* Ga6 Mg1 Ru5 (Immm, No. 71): r²SCAN elastic shear modulus 90 GPa, elastic modulus (E) 233 GPa